Simulation summary

compound; symmetry; case; functional; result
SiN2; Pa-3; -; LDA; calculated minimum vertical band gap 5.633 eV
Al3NiCoRu; P4mm; -2% isotropic strain within the (110) plane; WC; DOS within ~0.2 eV of EF 0.386 states/eV per atom
Rh2SrB2N; I4/mmm; -; r2SCAN; formation energy from the elements -0.86 eV/atom
RhAgCs2F6; Fm-3m; -; PBEsol; calculated Eg 1.21 eV